Computed values

When CHC(O)CCHO_ads on iridium (100) is calculated with rev-vdW-DF2 (remark: this method missed its lab check), the formation energy (against CH4(g), H2O(g) and H2(g)) is 3.97 eV.
We ran optB88-vdW//rev-vdW-DF2 on OH on Al/Cu-terminated θ-CuAl₂(101) (remark: the same calculation in rev-vdW-DF2 missed its lab check) and found that its formation energy (against H2O(g) and H2(g)) is -1.27 eV.